crystal	system	functional	result
third intermediate in the aqueous cleavage of the Si-N bond of Si(NH2)2(OH)-N(SiH3)2 (a cluster model of silicon nitride) by HF with H3PO4	3 further explicit waters, etchant at 1 mol/L, its parts already together, associative path; at this point: adduct	ωB97M-V/SMD//B3LYP-D4	WBI(Si–N_leaving) 0.62; q_IAO(central Si) 1.78 e; leaving-nitrogen IAO charge -1.32 e; Si-F Wiberg bond order (new bond) 0.48
TS2 of Si-N scission by HF(aq) (silicon nitride modeled as the cluster SiF3-NHSiH3)	1 further explicit water, etchant at 1 mol/L, associative path; at this point: H transfer	ωB97M-V/SMD//B3LYP-D4	WBI(Si–N_leaving) 0.74; q_IAO(central Si) 2.00 e; leaving-nitrogen IAO charge -1.19 e
Si(NH2)3-NH2 Si3N4 model cluster at the second transition state of its Si-N bond hydrolysis in pure water	1 further explicit water, in pure water, associative path; at this point: Si-N breaks	ωB97M-V/SMD//B3LYP-D4	WBI(Si–N_leaving) 0.15; q_IAO(central Si) 1.77 e; leaving-nitrogen IAO charge -0.83 e
fourth transition state in the aqueous cleavage of the Si-N bond of Si(NH2)F2-N(SiH3)2 (a cluster model of silicon nitride) by HO2⁻ (keeping its O-O bond)	3 further explicit waters, etchant at 1 mol/L, associative path; at this point: 2 H transfers	ωB97M-V/SMD//B3LYP-D4	WBI(Si–N_leaving) 0.61; q_IAO(central Si) 1.84 e; leaving-nitrogen IAO charge -1.32 e
INT2 of the aqueous F⁻ cleavage of the Si–N bond in the Si(NH2)3–NH2 silicon nitride model cluster	1 further explicit water, etchant at 1 mol/L, associative path; at this point: adduct	ωB97M-V/SMD//B3LYP-D4	WBI(Si–N_leaving) 0.43; q_IAO(central Si) 1.75 e; leaving-nitrogen IAO charge -0.81 e; Si-F Wiberg bond order (new bond) 0.46
INT2 of the aqueous F⁻ cleavage of the Si–N bond in the Si(NH2)2(OH)–NHSiH3 silicon nitride model cluster	1 further explicit water, etchant at 1 mol/L, associative path; at this point: adduct	ωB97M-V/SMD//B3LYP-D4	WBI(Si–N_leaving) 0.34; q_IAO(central Si) 1.80 e; leaving-nitrogen IAO charge -0.98 e; Si-F Wiberg bond order (new bond) 0.49
the third intermediate in the aqueous cleavage of the Si-N bond of Si(OH)3-NHSiH3 (a cluster model of silicon nitride) by water	4 further explicit waters, in pure water, associative path; at this point: adduct	ωB97M-V/SMD//B3LYP-D4	WBI(Si–N_leaving) 0.38; q_IAO(central Si) 1.85 e; leaving-nitrogen IAO charge -0.94 e
third transition state in the aqueous cleavage of the Si-N bond of Si(NH2)2-NH in the ring Si(NH2)2NH(SiH2NH)3 (a cluster model of silicon nitride) by HF2⁻	3 further explicit waters, etchant at 1 mol/L, associative path; at this point: Si-N breaks	ωB97M-V/SMD//B3LYP-D4	WBI(Si–N_leaving) 0.19; q_IAO(central Si) 1.81 e; leaving-nitrogen IAO charge -0.99 e
first intermediate of Si-N bond cleavage by H2PO4⁻ in the silicon nitride cluster model Si(OH)F2-NHSiH3 in aqueous solution	3 further explicit waters, etchant at 1 mol/L, associative path; at this point: adduct	ωB97M-V/SMD//B3LYP-D4	WBI(Si–N_leaving) 0.78; q_IAO(central Si) 1.90 e; leaving-nitrogen IAO charge -1.19 e
TS2, H3O⁺-mediated aqueous hydrolysis of Si-N in the cluster SiF3-NHSiH3 (silicon nitride model)	4 further explicit waters, etchant at 1 mol/L, associative path; at this point: 2 H transfers	ωB97M-V/SMD//B3LYP-D4	WBI(Si–N_leaving) 0.63; q_IAO(central Si) 2.01 e; leaving-nitrogen IAO charge -1.09 e
third transition structure along the aqueous pathway for H3PO4-facilitated Si–N scission by water in silicon nitride modeled as a Si(NH2)(OH)2-NH2 cluster	3 further explicit waters, etchant at 1 mol/L, associative path; at this point: Si-N breaks	ωB97M-V/SMD//B3LYP-D4	WBI(Si–N_leaving) 0.11; q_IAO(central Si) 1.91 e; leaving-nitrogen IAO charge -0.85 e
sixth transition state in the aqueous cleavage of the Si-N bond of SiF3-N(SiH3)2 (a cluster model of silicon nitride) by H3PO4	2 further explicit waters, etchant at 1 mol/L, associative path; at this point: Si-N breaks and H transfer	ωB97M-V/SMD//B3LYP-D4	WBI(Si–N_leaving) 0.07; q_IAO(central Si) 1.99 e; leaving-nitrogen IAO charge -1.16 e
second intermediate along the reaction coordinate for Si–N cleavage by OH⁻ in water (SiCN modeled as a SiF3-NHCH3 cluster)	3 further explicit waters, etchant at 1 mol/L, associative path; at this point: adduct	ωB97M-V/SMD//B3LYP-D4	WBI(Si–N_leaving) 0.74; q_IAO(central Si) 1.95 e; leaving-nitrogen IAO charge -0.86 e; Si-O Wiberg bond order (new bond) 0.67
the fourth transition state in the aqueous cleavage of the Si-N bond of SiF2-NH in the ring SiF2NH(SiH2NH)2 (a cluster model of silicon nitride) by water (helped by H3PO4)	3 further explicit waters, etchant at 1 mol/L, associative path; at this point: 2 H transfers	ωB97M-V/SMD//B3LYP-D4	WBI(Si–N_leaving) 0.64; q_IAO(central Si) 1.84 e; leaving-nitrogen IAO charge -1.18 e
IM2 along the aqueous-phase pathway for Si–N bond breaking by the HF2⁻ anion in the Si(NHSiH3)(OH)2-NHSiH3 cluster model of silicon nitride	3 further explicit waters, etchant at 1 mol/L, associative path; at this point: adduct	ωB97M-V/SMD//B3LYP-D4	WBI(Si–N_leaving) 0.74; q_IAO(central Si) 1.84 e; leaving-nitrogen IAO charge -1.18 e; Si-F Wiberg bond order (new bond) 0.49
first intermediate of Si-N bond cleavage by H2F3⁻ in the silicon nitride cluster model Si(NH2)(OH)2-NHSiH3 in aqueous solution	3 further explicit waters, etchant at 1 mol/L, associative path; at this point: adduct	ωB97M-V/SMD//B3LYP-D4	WBI(Si–N_leaving) 0.77; q_IAO(central Si) 1.85 e; leaving-nitrogen IAO charge -1.19 e; Si-F Wiberg bond order (new bond) 0.49
first intermediate on the aqueous Si–N cleavage pathway for NH3-assisted water attack on the silicon nitride cluster Si(NHSiH3)(NH2)2-NH2	3 further explicit waters, etchant at 1 mol/L, associative path; at this point: adduct	ωB97M-V/SMD//B3LYP-D4	WBI(Si–N_leaving) 0.58; q_IAO(central Si) 1.70 e; leaving-nitrogen IAO charge -0.98 e; Si-O Wiberg bond order (new bond) 0.47
the second transition state in the aqueous cleavage of the Si-N bond of SiF3-NHSiH3 (a cluster model of silicon nitride) by HF2⁻	4 further explicit waters, etchant at 1 mol/L, associative path; at this point: H transfer	ωB97M-V/SMD//B3LYP-D4	WBI(Si–N_leaving) 0.62; q_IAO(central Si) 2.04 e; leaving-nitrogen IAO charge -1.06 e
the third transition state in the aqueous cleavage of the Si-N bond of Si(NH2)3-NHBH2 (a cluster model of SiBN) by water (helped by H3PO4)	3 further explicit waters, etchant at 1 mol/L, associative path; at this point: H transfer	ωB97M-V/SMD//B3LYP-D4	WBI(Si–N_leaving) 0.71; q_IAO(central Si) 1.78 e; leaving-nitrogen IAO charge -0.95 e
first activated complex in the rupture of the Si–N bond of Si(OH)F2–NHSiH3 (a cluster mimicking silicon nitride) by H2F3⁻ in aqueous medium	3 further explicit waters, etchant at 1 mol/L, associative path; at this point: Si-F forms	ωB97M-V/SMD//B3LYP-D4	WBI(Si–N_leaving) 0.81; q_IAO(central Si) 1.96 e; leaving-nitrogen IAO charge -1.20 e; Wiberg index for the partially formed Si-F bond 0.18
transition state 3 for Si-N bond scission of Si(NH2)2(OH)-NHSiH3 (cluster model of Si3N4) by H2O in water	6 further explicit waters, in pure water, associative path; at this point: 2 H transfers	ωB97M-V/SMD//B3LYP-D4	WBI(Si–N_leaving) 0.76; q_IAO(central Si) 1.76 e; leaving-nitrogen IAO charge -1.18 e
TS-1 of the aqueous hydrolytic cleavage of the Si–N bond of SiF3–N(SiH3)2 (cluster representing Si3N4) by water	2 further explicit waters, in pure water, associative path; at this point: Si-O forms	ωB97M-V/SMD//B3LYP-D4	WBI(Si–N_leaving) 0.82; q_IAO(central Si) 2.03 e; leaving-nitrogen IAO charge -1.35 e; Wiberg index for the partially formed Si-O bond 0.12
second intermediate in the aqueous cleavage of the Si-N bond of SiCl(OH)2-NHSiH3 (a cluster model of nitride with leftover Cl) by F⁻ with NH4⁺	3 further explicit waters, etchant at 1 mol/L, its parts already together, associative path; at this point: adduct	ωB97M-V/SMD//B3LYP-D4	WBI(Si–N_leaving) 0.45; q_IAO(central Si) 1.79 e; leaving-nitrogen IAO charge -0.94 e; Si-F Wiberg bond order (new bond) 0.58
the transition state in the aqueous cleavage of the Si-N bond of Si(SiH3)3-NHSiH3 (a cluster model of silicon-rich nitride) by water (helped by H3PO4)	3 further explicit waters, etchant at 1 mol/L, direct path with no adduct; at this point: Si-O forms, Si-N breaks and H transfer	ωB97M-V/SMD//B3LYP-D4	WBI(Si–N_leaving) 0.22; q_IAO(central Si) 0.40 e; leaving-nitrogen IAO charge -0.98 e; Wiberg index for the partially formed Si-O bond 0.48